{"compound": "AuCu3-type YIn3", "space_group": "Pm-3m", "method": "PBEsol", "remark": "doubtful", "near-Fermi-level density of states (DOS, window half-width ≈ 0.2 eV) [states/eV per atom]": 0.477, "average electron speed at the Fermi level [10⁵ m/s]": 6.402}
{"compound": "Li3Cr2Zn3", "space_group": "P4mm", "system": "+1.5% biaxial strain in the (001) plane, other dimensions held", "method": "LDA", "near-Fermi-level density of states (DOS, window half-width ≈ 0.2 eV) [states/eV per atom]": 0.546, "DOS spin polarization near EF [%]": -16.11, "highest spin magnetic moment among all atomic sites [μB]": 3.830}
{"compound": "orthorhombic nickel germanide", "space_group": "Pnma", "system": "+0.8% uniaxial strain along [100]", "method": "PBE", "near-Fermi-level density of states (DOS, window half-width ≈ 0.2 eV) [states/eV per atom]": 0.324, "strain energy per atom [meV atom⁻¹]": 0.372, "longitudinal stress in uniaxial tension (+) or compression (−) [GPa]": 1.102}
{"compound": "molybdenum phosphide (MoP)", "space_group": "P6_3/mmc", "system": "started as NiAs type", "method": "PBEsol", "near-Fermi-level density of states (DOS, window half-width ≈ 0.2 eV) [states/eV per atom]": 0.425, "average electron speed at the Fermi level [10⁵ m/s]": 5.955, "ΔE relative to the WC-type structure [meV atom⁻¹]": 57.05}
{"compound": "Ru2Cl3Br3", "space_group": "Amm2", "system": "+2.4% biaxial strain in the (001) plane", "method": "r2SCAN+rVV10", "near-Fermi-level density of states (DOS, window half-width ≈ 0.2 eV) [states/eV per atom]": 0.778}
{"compound": "Au3Ge", "space_group": "Fm-3m", "system": "at 15 GPa", "method": "LDA", "remark": "doubtful: the result may owe much to the strain of another method's geometry", "near-Fermi-level density of states (DOS, window half-width ≈ 0.2 eV) [states/eV per atom]": 0.171, "average electron speed at the Fermi level [10⁵ m/s]": 12.29}
{"compound": "half-Heusler ErNiSb", "space_group": "F-43m", "method": "PBEsol", "remark": "doubtful", "near-Fermi-level density of states (DOS, window half-width ≈ 0.2 eV) [states/eV per atom]": 1.618, "DOS spin polarization near EF [%]": -82.46}
{"compound": "HfMoCN", "space_group": "R3m", "method": "PW91", "near-Fermi-level density of states (DOS, window half-width ≈ 0.2 eV) [states/eV per atom]": 0.513}
{"compound": "Ni2OSBr2", "space_group": "Pmm2", "system": "at 3 GPa", "method": "rev-vdW-DF2", "near-Fermi-level density of states (DOS, window half-width ≈ 0.2 eV) [states/eV per atom]": 0.481, "DOS spin polarization near EF [%]": 17.61, "highest spin magnetic moment among all atomic sites [μB]": 0.353}
{"compound": "Au2In3Sb", "space_group": "R3m", "system": "-2.25% biaxial strain in the (0001) plane", "method": "SCAN", "near-Fermi-level density of states (DOS, window half-width ≈ 0.2 eV) [states/eV per atom]": 0.342}
{"compound": "WVN2", "space_group": "P3m1", "method": "PW91", "near-Fermi-level density of states (DOS, window half-width ≈ 0.2 eV) [states/eV per atom]": 0.809, "average electron speed at the Fermi level [10⁵ m/s]": 2.012}
{"compound": "InCu3O2", "space_group": "R-3m", "system": "at 5 GPa", "method": "LDA (VWN)", "near-Fermi-level density of states (DOS, window half-width ≈ 0.2 eV) [states/eV per atom]": 0.106}